r²SCAN run on β-trisilicon tetranitride, antisite silicon on the nitrogen sublattice neighboring antisite silicon on the nitrogen sublattice, charge state -2, at the N site coordinated by 3 Si at 1.73–1.74 Å (remark: such values missed their lab check; the frozen core may make Si's shifts 10 to 20% too large) finished: Si 2p initial-state CLS (binding-energy scale, perfect-crystal reference) of one atom at a distance of 1.3 Å from the defect centre = -2.79 eV, initial-state chemical shift of the Si 2p binding energy with respect to the defect-free host, averaged over 2 atoms located 1.5 Å from the center of the defect = -4.79 eV, initial-state chemical shift of the Si 2p binding energy with respect to the defect-free host, averaged over 2 atoms located 2.5 Å from the center of the defect = -1.76 eV, initial-state chemical shift of the Si 2p binding energy with respect to the defect-free host, averaged over 2 atoms located 3.2 Å from the center of the defect = -1.88 eV, initial-state chemical shift of the Si 2p binding energy with respect to the defect-free host, averaged over 2 atoms located 3.4 Å from the center of the defect = -0.99 eV